Calculated properties

Task: estimate the RPBE ΔSCF on r2SCAN+rVV10 geometries result for a surface Co atom (bonded to 9 Co, and to Cl of the adsorbate; 0.1 Å above the adsorbate-free surface's top heavy atom; one of 4 alike) beside intact adsorbed ZrCl4 on bare Co(0001) surface (coverage 1.19 × 10¹⁴ cm⁻²) (remark: its lab check passed, but had no case like this; its calibration, in a metal, may not carry over; about the mean of a spin-split line).
Answer: core-level Co 2p3/2 binding energy (from the Fermi level, calibrated to one measured line) 778.08 eV